| Formula | System | Method | Remark | Result |
|---|---|---|---|---|
| H/InN(0001), with the reaction site excluded from the H coverage | reaction H2(g) + C2H5* → H* + C2H6(g) (exchange with a surface group; the molecule's H atom bonds to the surface group's C atom, and the rest of the molecule stays on the surface) at a surface In atom, θ_H = 0.75 ML, neighbouring In site occupied by H, cell area 1.30 nm² | transition-state theory on RPBE//r²SCAN+rVV10 | not checked against measurements | lg(r/s⁻¹) per free surface site, gas → TS, 1 Torr, 400 °C -4.1; lg(r/s⁻¹) per free surface site, gas → TS, 1 Torr, 550 °C -2.7; lg(r/s⁻¹) per free surface site, gas → TS, 1 Torr, 700 °C -1.7 |
| clean AlAs(001)-c(4×4)β | reaction GaCl3(g) → GaCl2* + Cl* (dissociative adsorption) at the two atoms of one dimer (bare As and bare As), dimer in the middle of its block, 1.28 nm² surface cell | transition-state theory on rev-vdW-DF2//r²SCAN+rVV10 | r2SCAN+rVV10 missed its lab check on barriers | log_10 r for barrier crossing from the gas phase (r in s⁻¹ per unoccupied site, p = 1 Torr, T = 400 °C) -3.4; log_10 r for barrier crossing from the gas phase (r in s⁻¹ per unoccupied site, p = 1 Torr, T = 550 °C) -2.4; log_10 r for barrier crossing from the gas phase (r in s⁻¹ per unoccupied site, p = 1 Torr, T = 700 °C) -1.6; lg(k/s⁻¹) for passage over the barrier from the adsorbed state at 400 °C 1.9; lg(k/s⁻¹) for passage over the barrier from the adsorbed state at 550 °C 3.9; lg(k/s⁻¹) for passage over the barrier from the adsorbed state at 700 °C 5.3 |
| beta-PbF2 (111) | ligand transfer F* + SiCl2(CH3)2 → Cl* + SiFCl(CH3)2, which hands Cl to a top Pb atom (originally bonded to 7 F), surface area of 1.35 nm² per cell | transition-state theory on HSE06-D3(BJ)//r²SCAN+rVV10 | r2SCAN+rVV10 missed its lab check on barriers; a barrierless path may exist; a lower path may exist | log10 of the pseudo-first-order rate constant in s⁻¹ per free site, from the gas at 1 Torr and 150 °C 2.7; log10 of the pseudo-first-order rate constant in s⁻¹ per free site, from the gas at 1 Torr and 250 °C 2.2; log10 of the pseudo-first-order rate constant in s⁻¹ per free site, from the gas at 1 Torr and 350 °C 2.0; log₁₀ k at 150 °C (k in s⁻¹, from the initial state) 8.7; log₁₀ k at 250 °C (k in s⁻¹, from the initial state) 9.3; log₁₀ k at 350 °C (k in s⁻¹, from the initial state) 9.7 |
| hydroxylated (101) surface of α-cristobalite SiO2, 4.9 OH nm⁻², all single silanols | reaction O-Mn(iPr-amd)* + H2 → O-MnH* + HiPr-amd (co-reactant's ligand exchange; following O-H* + Mn(iPr-amd)2 → O-Mn(iPr-amd)* + HiPr-amd; the grafted Mn is bonded to one O and one OH of the surface; iPr-amd = N,N'-diisopropylacetamidinato), A = 1.63 nm² per surface cell | transition-state theory on r²SCAN+rVV10 | this method missed its lab check on barriers; a lower path may exist; the products lie above the transition state | lg(r/s⁻¹) per free surface site, gas → TS, 1 Torr, 100 °C -9.7; lg(r/s⁻¹) per free surface site, gas → TS, 1 Torr, 200 °C -6.8; lg(r/s⁻¹) per free surface site, gas → TS, 1 Torr, 300 °C -5.0; lg(r/s⁻¹) per free surface site, gas → TS, 1 Torr, 400 °C -3.7 |